Simulation summary

Crystal; Space group; System; Method; Result
Zr2MoBCN; Cmcm; (010) surface; DFT-r2SCAN; work function 2.04 eV
NaSr₅Ni₈Zn₂Si₂; P3̄m1; -; r2SCAN+rVV10; bulk modulus 46 GPa